## C12H18N4O6 (space group P21/c)
r2SCAN+rVV10 results
electron m* at 2° relative to the a–b plane normal: 6.0 m_e
m<sub>e</sub>* along b: 6.5 m_e
m<sub>e</sub>* (2° from [100]): 17 m_e

## TaNi<sub>2</sub>Zn (space group P4/mmm, No. 123)
DFT-r2SCAN results
ρλ figure of merit along the worst transport axis: 14.3 ×10⁻¹⁶ Ω m²

## RbZnPuF<sub>6</sub> (space group Imma, No. 74)
r2SCAN+U results
formation enthalpy: -3.4 eV atom⁻¹

## AgBi<sub>2</sub>SbS<sub>6</sub> (space group R3, No. 146)
r2SCAN+rVV10 results
modulus of rigidity (G): 13.0 GPa
Young's modulus E: 35.6 GPa
transverse contraction ratio: 0.37
density ρ: 5.77 g/cm^3
modulus of hydrostatic compression: 40.2 GPa
universal elastic anisotropy (A<sub>U</sub>): 1.4